## Pb1 Sn1 V6 in Pm-3, No. 200
LDA results
DOS within ~0.2 eV of EF: 1.599 states/eV per atom

## Ir4Al5Ge in Cmmm
vdW-DF-C09 results
DOS within ~0.2 eV of EF: 0.524 states/eV per atom

## Fe1 P2 Ru1 Sr1 in I-4m2, No. 119
LDA results
DOS within ~0.2 eV of EF: 0.438 states/eV per atom

## Au1 F4 K1 in P4/mmm, No. 123
r²SCAN+rVV10 results
DOS within ~0.2 eV of EF: 0.155 states/eV per atom

## GeSi4C4Sn in Cm
LDA results
DOS within ~0.2 eV of EF: 0.084 states/eV per atom

## CuAl4Sb4Te in Cm
r²SCAN results
DOS within ~0.2 eV of EF: 0.302 states/eV per atom

## Ga1 Hf4 N2 Sc1 in P-6m2, No. 187
HSE06 results
DOS within ~0.2 eV of EF: 0.316 states/eV per atom

## Hf1 Pd1 in P4/nmm, No. 129, +1.5% biaxial strain in the (110) plane
r²SCAN+rVV10 results
DOS within ~0.2 eV of EF: 0.817 states/eV per atom

## Al1 Ir1 Mg1 Rh1 in F-43m, No. 216, +3% biaxial strain in the (001) plane
HSE06 results
DOS within ~0.2 eV of EF: 0.215 states/eV per atom
avg. Fermi velocity vF: 11.20 10⁵ m/s

## Li4 Sc1 Sn1 in F-43m, No. 216
LDA (VWN) results
DOS within ~0.2 eV of EF: 0.851 states/eV per atom

## Au2 Co3 Mn2 N1 Ni1 in Fmm2, No. 42, -0.75% biaxial strain in the (001) plane
r²SCAN+rVV10 results
DOS within ~0.2 eV of EF: 0.575 states/eV per atom
electron spin polarization in an energy window around EF: -27.22 %
maximum site-projected spin moment: 3.349 Bohr magnetons

## Fe1 Pd1 Sb1 in P4/nmm, No. 129
r²SCAN+SOC results
DOS within ~0.2 eV of EF: 0.626 states/eV per atom
maximum site-projected spin moment: 2.968 Bohr magnetons
magnitude of the largest atomic orbital magnetic moment: 0.049 Bohr magnetons

## Al3 Ru2 in I4/mmm, No. 139
r²SCAN+SOC results
DOS within ~0.2 eV of EF: 0.236 states/eV per atom

## Al2 U1 in Fd-3m, No. 227, +2% uniaxial strain along [001]
HISS results
DOS within ~0.2 eV of EF: 0.274 states/eV per atom
electron spin polarization in an energy window around EF: -33.90 %
maximum site-projected spin moment: 2.518 Bohr magnetons

## Ga4 Ir1 Ru3 in R-3m, No. 166
rMS-RPBEl results
DOS within ~0.2 eV of EF: 0.676 states/eV per atom

## C1 Sc2 in P-3m1, No. 164
HSEsol results
DOS within ~0.2 eV of EF: 0.543 states/eV per atom
avg. Fermi velocity vF: 2.715 10⁵ m/s

## TiMoInC in P63mc
mTASK results
DOS within ~0.2 eV of EF: 0.358 states/eV per atom

## As1 Br2 La2 in P-3m1, No. 164, on the lattice of La2PBr2
rev-vdW-DF2 results
DOS within ~0.2 eV of EF: 0.350 states/eV per atom

## Ba2ScBiN6 in P4/mmm
HSE06 results
DOS within ~0.2 eV of EF: 0.785 states/eV per atom

## Cd1 S1 Sn1 in P3m1, No. 156, +2.4% biaxial strain in the (0001) plane, other dimensions held
r²SCAN results
DOS within ~0.2 eV of EF: 0.302 states/eV per atom
avg. Fermi velocity vF: 6.622 10⁵ m/s
E_strain: 5.558 meV per atom
average in-plane stress (σxx + σyy)/2 (tensile > 0): 1.700 GPa

## La4InGaN2 in P-6m2
PBEsol+SOC results
DOS within ~0.2 eV of EF: 1.077 states/eV per atom

## Ag1 Cu4 Ga1 in Cmmm, No. 65
HSE06 results
DOS within ~0.2 eV of EF: 0.236 states/eV per atom

## S4 Se2 Sn1 Ta2 in P3m1, No. 156
r²SCAN+D3(BJ) results
DOS within ~0.2 eV of EF: 0.642 states/eV per atom

## Sc1 Sn4 Ta2 in I4/mmm, No. 139
PBEsol results
DOS within ~0.2 eV of EF: 0.713 states/eV per atom

## Cu1 V1 in P4/mmm, No. 123
HSE06 results
DOS within ~0.2 eV of EF: 0.728 states/eV per atom
avg. Fermi velocity vF: 5.020 10⁵ m/s

## Al6 Ru2 W1 in Fmmm, No. 69
MS0 results
DOS within ~0.2 eV of EF: 0.690 states/eV per atom

## As1 Cu3 S1 Se3 in Cm, No. 8
r²SCAN results
DOS within ~0.2 eV of EF: 0.259 states/eV per atom

## Cu1 S2 Se2 W1 in P-3m1, No. 164
r²SCAN+rVV10 results
DOS within ~0.2 eV of EF: 0.765 states/eV per atom

## As1 In5 Sb4 in R3m, No. 160, +4.5% biaxial strain in the (0001) plane, other dimensions held
PBEsol results
DOS within ~0.2 eV of EF: 0.082 states/eV per atom
E_strain: 40.03 meV per atom
average in-plane stress (σxx + σyy)/2 (tensile > 0): 3.843 GPa

## Co1 Mn1 in Pm-3m, No. 221, +3% uniaxial strain along [001]
MS1 results
DOS within ~0.2 eV of EF: 0.707 states/eV per atom
avg. Fermi velocity vF: 3.794 10⁵ m/s
electron spin polarization in an energy window around EF: 79.24 %
maximum site-projected spin moment: 3.029 Bohr magnetons
E_strain: 7.471 meV per atom
longitudinal stress in uniaxial tension (+) or compression (−): 6.266 GPa

## La2 Pd1 Rh2 Si3 in Amm2, No. 38
PBEsol results
DOS within ~0.2 eV of EF: 0.473 states/eV per atom

## B1 NpS
TASK results
DOS within ~0.2 eV of EF: 1.813 states/eV per atom
avg. Fermi velocity vF: 1.495 10⁵ m/s
electron spin polarization in an energy window around EF: 83.93 %
maximum site-projected spin moment: 4.155 Bohr magnetons
observed: ordered moment 0.9 μB (NaCl type, for Np)